[r2SCAN with HSE06 band edges] beta-gallium nitride, S_N center, in the growth that favours it most (remark: further charges may be stable): defect formation energy ΔH_D,q (q = +1, E_F = E_V) = -0.52 eV
[r2SCAN+rVV10 with HSE06 band edges] trigonal Sc2CF2 (P-3m1), F_i center, in the growth that favours it most (remark: further charges may be stable): defect formation energy ΔH_D,q (q = +3, E_F = E_V) = 0.74 eV, defect formation energy ΔH_D,q (q = +2, E_F = E_V) = 1.43 eV
[r2SCAN with HSE06 band edges] orthorhombic indium vanadate (Cmcm), Mo_V center, in the growth that favours it most (remark: further charges may be stable): defect formation energy ΔH_D,q (q = +1, E_F = E_V) = -2.79 eV
[r2SCAN with HSE06 band edges] rhombohedral SrCaNF (R3m), O_F center, in the growth that favours it most (remark: further charges may be stable): defect formation energy ΔH_D,q (q = 0, E_F = E_V) = 1.21 eV, defect formation energy ΔH_D,q (q = -1, E_F = E_V) = 1.86 eV